- La2SnSe (lanthanum tin selenide) (Cmcm, orthorhombic): r²SCAN+rVV10 G 33.2 GPa, modulus of elasticity 85.2 GPa, Poisson's ratio 0.28, ρ_calc 6.54 g/cc, bulk modulus (K) 65.3 GPa, universal elastic anisotropy index 2.0
- C2H6O2N4 (P2_1/c, monoclinic): r²SCAN+rVV10 average net Bader charge per C atom 1.55 e, average net Bader charge per H atom 0.46 e, average net Bader charge per O atom -1.26 e, average net Bader charge per N atom -0.84 e